Calculated properties

1. gas-phase proton-transfer reaction WCl6 + PH3 → W(PH2)Cl5 + HCl: CCSD(T)//ωB97X-D3(BJ) (remark: the same calculation in ωB97M-V missed its lab check on activation energies; its basis overbinds saddles with such heavy atoms, so the barrier is probably too low) enthalpy barrier at 298 K with respect to the free reactants on the singlet potential energy surface 118.0 kJ/mol
2. hexagonal La2O3 (space group P-3m1), complex of a zirconium substitutional on lanthanum and a hydrogen interstitial defect (Zr_La–H_i), in its lowest form at each charge: r2SCAN meta-GGA (remark: not checked against measurements) defect relaxation volume for q = 0 1.5 Å^3, rate of change of formation energy with (001) in-plane biaxial tensile strain at charge 0 93 meV/%, strain sensitivity of the defect formation energy under [100] uniaxial tensile stress, signed minimum over orientations (q = 0) -3 meV/%, strain sensitivity of the defect formation energy under [100] uniaxial tensile stress, signed maximum over orientations (q = 0) 28 meV/%
3. gaseous Ga(iPr-guan)2Cl, from the crystal with space group P21/c, 4 formula units per primitive cell, hypothetical packing copied from the Al analogue: rev-vdW-DF2 μ 5.08 D, average length of the Ga–Cl bonds 2.229 angstrom, average length of the Ga–N bonds 2.057 angstrom
4. tetragonal (P42/nmc) ZrO2 with Sr on 3.12% of the cation sites and Nb on 6.25% of the cation sites, stress-free, one quasi-random Zr29Nb2SrO64 cell: r²SCAN+rVV10 (remark: not checked against measurements) tr(ε∞)/3 5.14
5. clean w-ZnO(10-10), etch step *OH + *OH → *O + H2O(g) (H2O forming from OH and a neighbouring OH; once the site has reacted with 2 HF), 1.34 nm² cell: RPBE//r²SCAN+rVV10 (remark: not checked against measurements; other bonds change too; the initial surface may have a lower form) reaction energy (to the separated products, at the best site found) 1.01 eV
6. H_O in a-InGeO (In:Ge = 5:1): HSE06 hybrid DFT (remark: a learned potential made the glass; not checked against measurements) standard deviation over vacancy sites of the energy change per H on trapping H from H2 gas, charge 0 for the empty and +1 for the filled vacancy, Fermi level at the conduction band minimum (CBM) 0.30 eV, standard deviation over vacancy sites of the energy change per H on trapping H from H2 gas, charge +2 for the empty and +1 for the filled vacancy, Fermi level at the conduction band minimum (CBM) 0.43 eV
7. pristine Cu(100), ordered monolayer of the carboxylic acid C12H25NO2 (R-COOH → RCOO* + ½ H2, R = 11-aminoundecyl), 5.26 molecules per nm², 2 per cell: rev-vdW-DF2 number of gauche defects in the tails 0 per cell, mean molecule–substrate bond count 2.5 per molecule, average O–Cu bond length (molecule–surface) 2.03 angstrom
8. tetragonal P42/nmc HfO2 co-doped with Al on 3.12% of cation sites and H on 1.56% of anion sites, stress-free, one quasi-random Hf31AlO63H cell: r²SCAN+rVV10 (remark: the tetragonal cell is distorted, and is tetragonal only on average) effective CN of H 2.1, d_mean(H), bond length 2.064 angstrom
9. a-InGaZnO (In:Ga:Zn = 2:3:1), O atom (bonded to 1 In and 2 Ga; 3.34 Å from the defect) at interstitial H (charge -1; as a hydroxyl; nearest metals In at 2.3 Å, Ga at 2.5 Å, Ga at 2.6 Å, Ga at 2.7 Å and Zn at 3.0 Å): r2SCAN meta-GGA (remark: such values missed their lab check; a learned potential made the glass; metals trap two of the electrons, and in HSE06 such forms are almost never as stable as charge +1; includes a lasting rearrangement of the glass) ¹⁷O C_Q 4.89 MHz, ηQ 0.54
10. a shorted capacitor of wurtzite Zn0.67Mg0.33O (0001) between C-ended TiC(111) electrodes, 8 cation planes thick, ordered alloy with zigzag chains of the rarer cation, rock-salt TiC strained to fit the film, single domain, at the interface that the polarization points away from: r²SCAN+rVV10 (remark: not checked against measurements; the electrode is strained by up to 6.1%; an electrode reconstructed; an interface reacted; the film reconstructed here) out-of-plane separation Δz between the film's outermost cations and the electrode's terminating plane 2.29 angstrom, first-layer buckling of the electrode 0.37 angstrom, net Bader charge on the half of the electrode adjacent to the interface 2.81 e/nm², average Bader charge of the film's outermost O atoms -1.28 e, greatest out-of-plane protrusion of the film's O atoms past its interfacial cation layer 2.85 angstrom
11. HfB2 (space group P6/mmm), titanium substitutional on hafnium (TiHf): PBEsol on r²SCAN geometries (remark: not checked against measurements; may not be converged with the cell's size) Ti impurity formation energy, referenced to bulk Ti and bulk Hf 0.13 eV
12. Si(111)-H (one H per top Si atom) with F substituted for H at 7.8 nm⁻², one impact of a neutral 25 eV Ar atom, incident along the normal, on a line that passes 1.72 Å from F 1.6 Å above the top and 1.72 Å from Si at the top, slab at 0 K, depths below the host's highest atom, negative above it: r²SCAN molecular dynamics (remark: one trajectory, not a mean) ΔE_pot(t = 1.2 fs) -0.02 eV, ΔE_pot(t = 7.1 fs) 0.07 eV, ΔE_pot(t = 13 fs) 0.73 eV, ΔE_pot(t = 19.1 fs) 2.42 eV, ΔE_pot(t = 25.5 fs) 3.36 eV, ΔE_pot(t = 32.4 fs) 6.71 eV
13. gallium zinc oxide (amorphous, 1 Ga per 1 Zn), Zn atom (with a share of the trapped electrons; neighbours O at 1.93 and 2.16 Å; nearest metal Zn at 2.41 Å; 1.53 Å from the defect) at an O vacancy with one H 2.2 Å away (charge -1; as H on metal; the missing O was bonded to 1 Ga and 3 Zn; the metals nearest to the vacant site are Zn at 1.5 Å, Zn at 1.9 Å, Zn at 2.1 Å, Ga at 2.3 Å and Ga at 3.4 Å): r²SCAN ΔSCF (remark: not checked against measurements; a learned potential made the glass; the structure isn't a minimum in HSE06; metals trap two of the electrons; without the cell's charged background, about 0.2 eV higher per unit of positive charge) EB(Zn 2p) − ⟨EB(Zn 2p, defect-free film)⟩ 0.02 eV
14. WSi2 (space group I4/mmm), interstitial F, under 1 bar each of HF and H2, if no compound forms: PBEsol on rescaled r²SCAN geometries (remark: not checked against measurements) log10 of the fluorine solubility (atoms per host atom) at 100 °C -81.1, log10 of the fluorine solubility (atoms per host atom) at 400 °C -46.9, log10 of the fluorine solubility (atoms per host atom) at 800 °C -30.9
15. AlH(CH3) on Al/Ni-terminated NiAl(110) with 1.2 iPr-amd nm⁻² preadsorbed, 1.64 nm² cell, iPr-amd: N,N'-diisopropylacetamidinate: r²SCAN+rVV10//rev-vdW-DF2 (remark: the same calculation in rev-vdW-DF2 missed its lab check on clean surfaces; the clean surface's cell may differ in width) shift in adsorption energy vs. the clean surface (positive if weaker) -0.06 eV
16. pristine Co(0001), C atom (in C2H5; bonded to 2 H and C, and to 3 Co of the surface; one of 2 alike) of the adsorbed product of the step ZnEt* → Zn* + Et* (earlier: ZnEt2 dissociates at its bond to Et), coverage 1.19 per nm²: r²SCAN on r²SCAN+rVV10 geometries (remark: the product may have lower forms) Bader atomic charge q(C) in the electronic ground state -0.41 e, Q_Bader of C (final state, incl. core-hole charge) -1.15 e, Bader electrons gained by the adsorbate upon core-hole creation (overestimates the charge transfer) 0.70, initial-state ΔBE(C 1s) range across like atoms (max − min) 0.11 eV
17. chd adsorbed on Ru(0001) precovered with 0.6 cymene per nm², 1.59 nm² cell, chd: 1,3-cyclohexadiene, cymene: p-cymene: rev-vdW-DF2 (remark: this method missed its lab check on clean surfaces) adsorption energy, with more negative values meaning stronger binding -2.17 eV
18. first intermediate in the aqueous cleavage of the Si-N bond of Si(OH)F2-NHSiH3 (a cluster model of silicon nitride) by HO2⁻ (keeping its O-O bond), 3 further explicit waters, etchant at 1 mol/L, associative path; at this point: adduct: B3LYP-D4/C-PCM silicon–nitrogen separation along the bond to the leaving group 1.748 angstrom
19. TiSi (space group Pnma), (110) surface, FeB-type structure, axes b < c < a, 15.9 Å slab, relaxed in the 1×1 cell, cut between atomic planes 0.47 Å apart, with Ti outermost on both sides, for the Si atom 0.06 Å below the outermost atom: r2SCAN meta-GGA outward displacement from the ideal bulk position 0.08 angstrom, magnitude of the lateral shift from the unrelaxed bulk position 0.18 angstrom, Bader effective charge Q -1.13 e, minimum Si-Si distance 2.372 angstrom
20. BN (space group F-43m), iron substitutional on boron (FeB), charge +1, atom: N with 3 B at 1.56 Å and 1 Fe at 1.74 Å, 1.7 Å from the defect: r²SCAN ΔSCF (remark: such values missed their lab check) binding-energy shift of the N 1s photoemission peak from its position in the defect-free material 0.67 eV, initial-state N 1s binding-energy shift with respect to the pristine crystal 1.26 eV, final-state term of the N 1s CLS (referenced to the defect-free bulk) -0.59 eV
21. α-quartz GeO2 (space group P3_121), iridium substitutional on germanium (IrGe): HSE06 hybrid DFT (remark: this charge state isn't settled) d_min(Ir–O), q = -1 1.95 angstrom, displacement of Ir from the lattice site in charge state -1 0.12 angstrom, d_min(Ir–O), q = -3 1.87 angstrom, displacement of Ir from the lattice site in charge state -3 0.68 angstrom
22. GaN, complex of a tin substitutional on gallium and a hydrogen interstitial defect (Sn_Ga–H_i), net spin 1 μB at charge +1 and 0 μB at charge 0, in a metastable form at charge +1: r2SCAN meta-GGA (remark: one charge is never the lowest (negative U); such barriers missed their lab check, and real ones can be far lower) Eb,n (classical, CC diagram, q = +1 before capture) 0.13 eV, Marcus barrier for electron capture in charge state +1 0.27 eV, classical h⁺ capture barrier (CCD curve crossing, q_initial = 0) 0.00 eV, Marcus-theory energy barrier to hole capture, initial charge 0 0.01 eV
23. gallium zinc oxide (amorphous, 5 Ga per 1 Zn), Ga atom (bonded to 4 O; 3.80 Å from the defect) at an O vacancy with one H 2.4 Å away (charge -1; as H on metal; the missing O was bonded to 2 Ga and 1 Zn; the metals nearest to the vacant site are Ga at 1.5 Å, Zn at 1.7 Å, Ga at 2.1 Å, Ga at 2.6 Å and Ga at 2.9 Å): HSE06 on r²SCAN geometries (remark: such values missed their lab check; a learned potential made the glass; metals trap two of the electrons) ⁷¹Ga NMR quadrupolar coupling parameter C_Q 8.3 MHz
24. MgZnSe2 (space group P-4m2), molybdenum substitutional on zinc (MoZn), an ordered alloy: DD-RSH-CAM (remark: less sure for a partly filled d or f shell) (+2/+1) thermodynamic transition level above the valence band edge 1.11 eV, (+2/+1) thermodynamic transition level below the conduction band edge 2.64 eV, (+1/0) thermodynamic transition level above the valence band edge 1.95 eV, (+1/0) thermodynamic transition level below the conduction band edge 1.80 eV, (0/-1) thermodynamic transition level above the valence band edge 3.14 eV, (0/-1) thermodynamic transition level below the conduction band edge 0.62 eV